Formula & Symmetry & System & Theory & Result \\
\hline
murdochite-type Ni6MnO8 & Fm-3m & - & r2SCAN+U, Reuss's bound at 300 K & Reuss bulk modulus at 300 K by r2SCAN+U 176.6 GPa \\
Bi$_{3}$ScMo$_{2}$O$_{12}$ & No. 15 & temperature: 300, grain: 20, mass of: Bi, mass: 73.0 & Boltzmann equation in the hybrid HSE06, with Bi's mass set to 73 & mean lattice thermal conductivity in grains of 20 nm at 300 K by the Boltzmann equation in HSE06, with one element's mass changed 1.21 W/(m K) \\
PbPdF$_{6}$ & No. 148 & - & DFT-r2SCAN & net magnetic moment 0.00 μB per atom \\
Mg3ZnSe4 & P-43m & - & AMSET without the carriers' screening of phonons (r2SCAN's bands fitted to HSE06's, with spin-orbit coupling) & mobility of holes at 900 K by AMSET 3 cm²/(V s); peak power factor with holes at 900 K by AMSET 9.3 μW/(cm K²); Seebeck coefficient with 10¹⁹ holes per cm³ at 900 K by AMSET 530 μV/K; peak figure of merit with holes at 900 K for an assumed lattice 0.57; mobility of holes at 900 K by AMSET along the second-best axis 3 cm²/(V s); rate at which polar phonons scatter holes in the pure crystal at 900 K 380.3 per ps \\
K$_{4}$Pd(PO$_{4}$)$_{2}$ & No. 2 & - & DFT-HSE06 & computed least direct gap 3.98 eV \\
DyFe4B & P6/mmm & - & r2SCAN+DMFT at 600 K with a fixed double counting & paramagnet's power factor at 600 K by DMFT 0.0 μW/(cm K²) \\
Li$_{4}$CuGa$_{3}$ & No. 115 & - & DFT-r2SCAN & net magnetic moment 0.00 μB per atom \\
Na$_{2}$BeSiO$_{4}$ & No. 14 & - & DFT-r2SCAN & shear modulus 56 GPa; Young's modulus 140 GPa \\
W4Mo & I4/m & - & DFT-r2SCAN & width of the hyperbolic range of photon energy 0.00 eV; chroma C* 3; lightness L* 79.7; redness a* -2; yellowness b* 3; least plasma energy over polarisations 7.33 eV \\
CdBeTe$_{2}$ & No. 115 & - & r2SCAN+rVV10 & bulk modulus 51 GPa \\
Cu$_{4}$NiS$_{4}$ & No. 121 & - & DFT-r2SCAN & volume 16.3 Å³ per atom \\
RbLaCdTe3 & Cmcm & - & r2SCAN+rVV10 & volume 37.4 Å³ per atom \\